GGA-PBEsol run on Cs₃BrI₂ [P4/mmm, No. 123], +0.5% biaxial strain in the (001) plane finished: m_e* = 0.28 m_0
GGA-PBE run on SnGeSi₂O₈ [Cmm2, No. 35] finished: m_e* = 0.31 m_0
GGA-PBEsol run on Mg₄Zn₄S₅Se₃ [R3m, No. 160] finished: m_e* = 0.18 m_0
GGA-PBE run on GaInAlN₃ (gallium indium aluminum nitride) [P3m1, No. 156] finished: m_e* = 0.27 m_0
GGA-PBE run on BaPbHf₂O₆ (barium lead hafnium oxide) [P4/mmm, No. 123] (remark: doubtful) finished: m_e* = 0.84 m_0
WC run on ScAlO3 [R3c] (remark: doubtful) finished: m_e* = 2.73 m_0
LAK run on Sn₂Si₃C₅ [P3m1, No. 156] finished: m_e* = 0.41 m_0
GGA-PBE run on ScGaAl₂O₆ (scandium gallium aluminum oxide) [R3, No. 146] finished: m_e* = 0.44 m_0